Computed values

Crystal & Space group & System & Method & Result \\
\hline
monoclinic HfO$_2$ & P2$_1$/c & Nb$_{\mathrm{Hf}}$-La$_{\mathrm{Hf}}$ complex, charge +2, spin 1, about C1 symmetry, nucleus: O with 2 Hf at 2.04 to 2.09 Å, 1 O at 2.09 Å and 1 La at 2.35 Å, 6.05 Å from the atom with the most spin & PBEsol on HSE06 geometries & ¹⁷O isotropic hyperfine coupling constant -18.8 MHz; ¹⁷O dipolar hyperfine coupling T (A∥ = a$_{iso}$ + 2T) -32.5 MHz; nuclear quadrupole coupling constant of ¹⁷O -6.06 MHz; ∫(ρ↑ − ρ↓) dV over the atom's Voronoi cell 0.404 electrons \\
alpha-Al$_2$O$_3$ & - & O$_{\mathrm{i}}$-La$_{\mathrm{Al}}$ complex, charge +2, spin 1, about C1 symmetry, nucleus: O with 1 O at 1.32 Å, 1 Al at 1.79 Å and 1 La at 2.52 Å, part of the defect, 3.96 Å from the atom with the most spin & HSE & ¹⁷O isotropic hyperfine coupling constant -21.1 MHz; ¹⁷O dipolar hyperfine coupling T (A∥ = a$_{iso}$ + 2T) -46.4 MHz; nuclear quadrupole coupling constant of ¹⁷O 14.6 MHz; η$_Q$ 0.84; ∫(ρ↑ − ρ↓) dV over the atom's Voronoi cell 0.507 electrons; N$_s$↑ − N$_s$↓ in the atom's PAW sphere 0.008 electrons \\
baddeleyite (ZrO$_2$) & - & Rh$_{\mathrm{Zr}}$ defect, charge +1, spin 1, about C1 symmetry, nucleus: O with 1 Rh at 1.91 Å and 2 Zr at 2.13 to 2.14 Å, 1.91 Å from the atom with the most spin, mean of 2 alike & HSE & ¹⁷O isotropic hyperfine coupling constant -5.63 MHz; ¹⁷O dipolar hyperfine coupling T (A∥ = a$_{iso}$ + 2T) -8.85 MHz; nuclear quadrupole coupling constant of ¹⁷O -6.65 MHz; η$_Q$ 0.13; ∫(ρ↑ − ρ↓) dV over the atom's Voronoi cell 0.085 electrons; N$_s$↑ − N$_s$↓ in the atom's PAW sphere 0.002 electrons \\